| Formula | Symmetry | Case | Method | Remark | Result |
|---|---|---|---|---|---|
| CsMnBiCl6 | P312 | - | AM05 | doubtful | hole mass (harmonic mean over directions) 5.451 m_e |
| LaNi₂Si₂ | P4/nmm, tetragonal | - | MS1 | - | density of states within about 0.2 eV of the Fermi level 0.609 states/eV per atom |
| Zr3Co2Au | P4/mmm | - | r2SCAN meta-GGA | doubtful: the cells may be in different spin or electronic states, so their differences needn't come from the stated change | density of states within about 0.4 eV of the Fermi level 0.731 states/eV per atom |
| RbCuTe₃ | C2/c, monoclinic | (001) surface plane, thickness t = 11.5 Å | r2SCAN+SOC | - | surface energy 0.25 J/m² |
| AuAlS₂ | Ibam, orthorhombic | - | rev-vdW-DF2 | - | volume 21.4 Å³ per atom |
| Y₂Ni₃ | Cmce, orthorhombic | - | PET-OMat-S (machine-learned potential) | - | shear modulus (Hill average) 28.13 GPa; Young's modulus (Hill average) 77.04 GPa; Poisson's ratio (Hill average) 0.369; longitudinal speed of sound in a polycrystal 4.498 km/s; transverse speed of sound in a polycrystal 2.047 km/s; elastic Debye temperature 264.6 K |
| RhPtPd₄ | - | (001) film, ≈13-Å-thick layer, indices in the ordered crystal's lattice basis | HSE06 hybrid DFT | - | density of states within about 0.2 eV of the Fermi level 1.187 states/eV per atom |
| 1T-PtSe₂ | - | Sn-on-Pt substitution (SnPt), 1 of 9 replaced | r2SCAN+D3(BJ) | - | lattice constant a 3.721 Å; lattice constant c 5.596 Å; mean distance from the doped site to its 6 nearest neighbours 2.667 Å; change in volume per atom 6.353 % |
| Zr2Ni4GaSb | P-3m1 | (10-10) surface, 3.6 Å film | HSE03+SOC | - | work function 3.55 eV |
| TaNb2W3Al2 | C2 | - | r2SCAN meta-GGA | - | computed band gap 0.00 eV |
| Pd3NiZn2 | Cmmm | - | DFT (PBEsol) | - | volume 13.3 Å³ per atom |
| Ca3Au4 | R-3 | - | GAM | - | density of states within about 0.4 eV of the Fermi level 0.427 states/eV per atom |
| AgCd₃PS₆ | Cc, monoclinic | neutral Cd self-interstitial (Cdᵢ), supercell size: 44 atoms, reference: pure elements | r2SCAN+D4 | - | defect formation energy 0.99 eV |
| TaNbV₂N₄ | P6̄m2, hexagonal | - | r2SCAN+SOC | - | density of states within about 0.4 eV of the Fermi level 0.287 states/eV per atom |
| CoPtCu₁₂ | R3̄, rhombohedral | - | EAM (force field) | not the ground state | shear modulus (Hill average) 56.08 GPa; Young's modulus (Hill average) 144.5 GPa; elastic constant C11 209.6 GPa; elastic constant C12 74.89 GPa; elastic constant C13 56.34 GPa; elastic constant C33 229.1 GPa |
| PbSnO3 | C2/c | neutral Pb-on-Sn antisite (site 1 of 2), 40-atom cell | HSE06 hybrid DFT | - | mean outward shift of the defect site's first shell of neighbours 0.071 Å; largest shift of a host atom 0.098 Å |